Computed values

Within LDA, silver rubidium sulfide (Ag3RbS2) (space group P-4m2, #115) (pressure: 0.5 GPa) is found to have a lowest zone-center optical phonon frequency (negative if imaginary) of -64.98 cm-1.
Within PBEsol, Ca3MgC4N8 (space group R-3m) is found to have a m_e* of 0.60 mₑ.